r2SCAN+rVV10 gives MgGaAlTe2Se2 in C2 a theoretical density of 4.43 g/cm³, an energy relative to the most stable decomposition products of 45 meV per atom and a cohesive energy Ec of 3.53 eV per atom.
r2SCAN gives Hf2SnO5 in P21/c a theoretical density of 8.30 g/cm³, an energy relative to the most stable decomposition products of 30 meV per atom and a cohesive energy Ec of 6.95 eV per atom.
r2SCAN predicts that Hf2Zr6C7 in Fm-3m has a theoretical density of 7.95 g/cm³, an energy relative to the most stable decomposition products of 29 meV per atom, a cohesive energy Ec of 7.65 eV per atom and a DOS at EF of 0.10 per eV per atom.
r2SCAN+rVV10 gives Mo3Ir3Si in P63/m a theoretical density of 14.70 g/cm³, an energy relative to the most stable decomposition products of 204 meV per atom, a cohesive energy Ec of 6.75 eV per atom and a DOS at EF of 0.48 per eV per atom.